Computed values

At the DFT (PBEsol) level, SnGe6Si (R3m) shows a density of states within about 0.2 eV of the Fermi energy of 0.034 states/eV per atom.

According to r2SCAN+rVV10, orthorhombic B₄AlSb₃As₂ (Imm2) has a density of states within about 0.2 eV of the Fermi energy of 0.065 states/eV per atom.

According to DFT (PBEsol), trigonal Ga₃NPSb (P3m1) (shear strain of +2.25% between the [0001] and [112̄0] directions) has a density of states within about 0.2 eV of the Fermi energy of 0.180 states/eV per atom, a strain energy E_s of 0.898 meV per atom and a shear stress of 0.656 GPa.

According to MS-B86bl, trigonal Ta₂Si₃C₅ (P3m1) (-2.25% strain along the [0001] axis, no transverse cell relaxation) has a density of states within about 0.2 eV of the Fermi energy of 0.277 states/eV per atom, a strain energy E_s of 7.708 meV per atom and a tension-positive uniaxial stress of -9.280 GPa.

At the MS-B86bl level, tetragonal AlMn₃Cr₂ (P4/mmm) ((001) in-plane biaxial strain of +3%, no out-of-plane cell relaxation) shows a density of states within about 0.2 eV of the Fermi energy of 0.450 states/eV per atom, a strain energy E_s of 30.26 meV per atom and an average in-plane stress (tensile positive) of 13.98 GPa.

At the TM level, hexagonal Ag₃CuTi₂ (P6̄m2) (ε_biax = -1.5% in the (112̄0) plane) shows a density of states within about 0.2 eV of the Fermi energy of 0.734 states/eV per atom, a strain energy E_s of 6.477 meV per atom and an average in-plane stress (tensile positive) of -4.141 GPa.

At the DFT (PBEsol) level, Y3Ru2Ni (P4/mmm) (+1% biaxial strain in the (110) plane) shows a density of states within about 0.2 eV of the Fermi energy of 0.441 states/eV per atom, a strain energy E_s of 2.064 meV per atom and an average in-plane stress (tensile positive) of 1.691 GPa.

According to AM05, hexagonal RhAg₃ (P6₃/mmc) (remark: doubtful: the average over energy may be far from the value at the Fermi level itself, and can even change the other way) has a density of states within about 0.2 eV of the Fermi energy of 0.876 states/eV per atom.

At the r2SCAN meta-GGA level, W3Ti (Fm-3m) (remark: doubtful) shows a density of states within about 0.2 eV of the Fermi energy of 0.776 states/eV per atom.

According to WC, cubic ReO3 (Pm-3m) (+1% uniaxial strain along [111]) has a density of states within about 0.2 eV of the Fermi energy of 0.221 states/eV per atom, a ⟨v_F⟩ of 8.666 10⁵ m/s, a strain energy E_s of 0.806 meV per atom and a tension-positive uniaxial stress of 1.937 GPa.

At the LDA (VWN) level, hexagonal Au₅Mn (P6̄2m) (under 6 GPa pressure) shows a density of states within about 0.2 eV of the Fermi energy of 0.449 states/eV per atom, a spin polarisation near the Fermi level of -31.76 % and a highest spin moment of any atom of 3.957 μ_B.

At the HSE06 hybrid DFT level, orthorhombic Zn₂ZrMg (Amm2) shows a density of states within about 0.2 eV of the Fermi energy of 0.385 states/eV per atom and a ⟨v_F⟩ of 4.835 10⁵ m/s.

According to HSE06 hybrid DFT, monoclinic PdPtBa₄ (C2/m) has a density of states within about 0.2 eV of the Fermi energy of 0.442 states/eV per atom.

At the rSCAN level, hexagonal CoTiSi (P6̄2m) (+1.2% [112̄0] uniaxial strain) shows a density of states within about 0.2 eV of the Fermi energy of 0.685 states/eV per atom.

According to MS2, orthorhombic In₂Al₃As₃Bi₂ (Imm2) has a density of states within about 0.2 eV of the Fermi energy of 0.065 states/eV per atom.

At the DFT-LDA level, tetragonal Hf₂Ge (I4/mcm) (+1% strain along the [110] axis, no transverse cell relaxation) shows a density of states within about 0.2 eV of the Fermi energy of 0.394 states/eV per atom, a strain energy E_s of 1.471 meV per atom and a tension-positive uniaxial stress of 2.595 GPa.